DFT results

Compound	Space group	System	Theory	Remark	Result
Br6FeZr	No. 12	-	r2SCAN0	-	calculated occupied-unoccupied gap 4.313 eV; highest spin moment of any atom 3.743 Bohr magnetons
wurtz-stannite AgCd2GaS4	-	Pb_Ga, 1/4 substitution	PBE0	-	calculated occupied-unoccupied gap 1.162 eV; total magnetization of the cell 1 Bohr magnetons; highest spin moment of any atom 0.179 Bohr magnetons
AsIn6NP4	No. 156	-	DFT-HSE06	-	calculated occupied-unoccupied gap 0.142 eV
LaPSe	No. 62	Va_Se^{0}, 24 atoms per supercell	r2SCAN+D3(BJ)	-	calculated occupied-unoccupied gap 0.000 eV
Mg2Cd2Se3Te	R3m	Bi substituting for Te, 1 in 4	DD-RSH-CAM	-	calculated occupied-unoccupied gap 0.000 eV
SSe3Sn3	-	Sn_Se^{0} (2-fold site) in a sheet, 28 atoms per supercell	WC	-	calculated occupied-unoccupied gap 0.152 eV
O14S2Te2Yb2Zn	No. 2	Y_Yb, 1/4 substitution	DFT-r2SCAN	4f levels left out	calculated occupied-unoccupied gap 4.635 eV
ordered Cd0.625Zn0.375Se0.75Te0.25	No. 160	-	PBEsol+D3(BJ)	-	calculated occupied-unoccupied gap 0.000 eV
ordered Mg0.5Cd0.5Te	No. 26	Bi_Mg, 1/8 substitution	DD-RSH-CAM	-	calculated occupied-unoccupied gap 1.343 eV; total magnetization of the cell 1 Bohr magnetons; highest spin moment of any atom 0.409 Bohr magnetons
ordered CdSe0.5Te0.5	No. 122	Bi_Te, 1/8 substitution	DD-RSH-CAM	-	calculated occupied-unoccupied gap 0.000 eV; highest spin moment of any atom 0.324 Bohr magnetons
Ac2CoO6Sn	No. 12	Al_Co, 1/4 substitution	DFT-PBEsol	not the ground state	calculated occupied-unoccupied gap 0.000 eV
Ge11Si	No. 146	Va_Si^{0}, 48 atoms per supercell	GFN1-xTB (tight binding)	-	calculated occupied-unoccupied gap 0.000 eV